Calculated properties

Co₈N(111) surface [Fm3̄m], slab thickness = 12.3 Å by HISS (remark: doubtful: the run may have ended in a false, metastable or unconverged electronic or spin state) -> largest local magnetic moment (spin contribution) 2.204 μ_B